{"formula": "AuNaKAsO4", "sg": "I-4", "xc": "SevenNet-0 (machine-learned potential)", "remark": "doubtful: the cell and its end members may not have kept one structure", "ΔH_mix relative to KNa2AsO4 (I-42m) and KAu2AsO4 (I-42m) [meV per atom]": 12.65}